Formula; System; Functional; Remark; Result
C2/m β-Ga2O3 as a free-standing (010) film of 10 cation layers; 3 adsorbed HCl per face per 69 Å² surface unit cell, indices based on a 12.2 × 3.0 × 5.8 Å unit cell; r2SCAN+rVV10; "not checked against measurements; sensitive to the arrangement of H"; "eff. coordination no., cation layer 7 from the higher-vacuum-level side 4.9; eff. coordination no., cation layer 8 from the higher-vacuum-level side 4.9; eff. coordination no., cation layer 9 from the higher-vacuum-level side 4.8; eff. coordination no., cation layer 10 from the higher-vacuum-level side 4.2"
amorphous In-Ga-Zn-O (In:Ga:Zn = 1:2:1); "In atom (neighbours O at 2.05, 2.15, 2.16, 2.17, 2.31 and 2.42 Å; nearest metal Zn at 3.13 Å; 4.06 Å from the defect) at an O vacancy (charge +1; the missing O was bonded to 3 Ga; nearest metals Ga at 1.8 Å, Ga at 1.8 Å, Ga at 2.4 Å, Ga at 3.3 Å and Zn at 3.4 Å)"; LAK on r2SCAN geometries; "a learned potential made the glass; this form is never the stable one in HSE06"; "integrated s spin density within the atom's PAW sphere 0.000 electrons; p spin population ρp inside the atom's PAW sphere 0.000 electrons; on-site d spin population (PAW sphere) 0.000 electrons"